Computed values

We ran GGA-PBEsol on Ga₃In₄As₄Sb₃ in R3m (at 6 GPa) and found that its volume per atom is 25.9 Å³/atom.
We ran PET-OMAD-S (machine-learned potential) on In₅AlN₃P₃ in P3m1 and found that its volume per atom is 19.3 Å³/atom.